Computed values

crystal  space group  functional  result
Sr$_{3}$ScIrO$_{6}$  R$\bar{3}$c  r2SCAN shifted to the HSE06 gap  direct absorption edge (α = 1 μm⁻¹) 3.92 eV; calculated excess of the optical onset over the energy gap 0.00 eV; direct absorption edge (α = 10 μm⁻¹) 4.35 eV; optical absorption coefficient for vertical transitions at a wavelength of 589 nm 0.00 per μm; maximum theoretical PV efficiency for a 0.5-micrometer-thick absorber (direct absorption only) 0.1 %
Nb$_{2}$W$_{3}$Mo$_{3}$  Immm  r²SCAN  nearest-neighbour bond length d(W–Mo) 2.74 Å; W–W nearest-neighbor distance 2.74 Å; Mo–Mo nearest-neighbor distance 2.75 Å; nearest-neighbour bond length d(Nb–Mo) 2.78 Å
Cs3SrPu2O9  Cm  r2SCAN shifted to the HSE06 gap  calculated excess of the optical onset over the energy gap 0.04 eV; direct absorption edge (α = 10 μm⁻¹) 3.54 eV; optical absorption coefficient for vertical transitions at a wavelength of 589 nm 0.00 per μm; maximum theoretical PV efficiency for a 0.5-micrometer-thick absorber (direct absorption only) 12.5 %
CaPd$_{2}$Al$_{2}$  I4/mmm  r²SCAN  bandwidth of hyperbolic dispersion 0.00 eV; average imaginary part of the interband relative permittivity (800–2500 nm) 49
Na$_{5}$CuO$_{4}$  P4/nmm  r²SCAN  calculated energy gap 0.86 eV
La$_{2}$Pt$_{8}$Sb  Amm2  r²SCAN  density of states at the Fermi level with spin-orbit coupling 0.49 per eV per atom
Sc6Au5In  Immm  r²SCAN  maximum ρλ over the transport axes 16.1 ×10⁻¹⁶ Ω m²
Sr$_{4}$YbF$_{10}$  I4/mmm  r²SCAN  n(Yb 5d) per atom summed over filled states 0.6; occupied Yb 5d band centre relative to E$_{F}$ -8.96 eV; n(Yb 4f) per atom summed over filled states 13.7; occupied Yb 4f band centre relative to E$_{F}$ -0.13 eV; n(F 2p) per atom summed over filled states 5.7; occupied F 2p band centre relative to E$_{F}$ -8.36 eV